Calculated properties

When CuHf3S6 in P-31m is calculated with r2SCAN, the density is 6.60 g/cc, the atomisation energy per atom is 5.62 eV/atom and the D(E_F) is 0.28 per eV per atom.
We ran r2SCAN on the (311) face of Sc₂CoRu in Fm3̄m, no. 225 and found that its electron work function is 3.45 eV.